Task: estimate the r2SCAN meta-GGA result for a Ga atom (with a share of the trapped electrons; neighbours O at 1.85, 1.92 and 1.93 Å; nearest metal Ga at 2.42 Å; 3.63 Å from the defect) at interstitial H (charge -1; as a hydroxyl; nearest metals Zn at 2.5 Å, Ga at 2.7 Å, In at 2.9 Å, Ga at 3.3 Å and Ga at 3.6 Å) in InGaZnO4 (amorphous, low density, 5.24 g/cm³) (remark: a learned potential made the glass; metals trap two of the electrons, and in HSE06 such forms are almost never as stable as charge +1; includes a lasting rearrangement of the glass).
Answer: gain of s electrons in the atom's sphere (relative to the same atom without the defect) 0.10